Computed values

When Co in an interstitial position in zinc-blende gallium(III) arsenide in F-43m (charge +1, spin 1, about Td symmetry, nucleus: As with 4 Ga at 2.41 to 2.46 Å, 4.98 Å from the atom with the most spin, mean of 4 alike) is calculated with PBEsol on HSE06 geometries (remark: the isotropic part lacks core polarization; in a test radical the isotropic part was over 25% off the all-electron value), the isotropic part of the ⁷⁵As hyperfine interaction is -2.83 MHz and the ⁷⁵As dipolar hyperfine coupling A_dip (A∥ = A_iso + 2A_dip) is -0.01 MHz.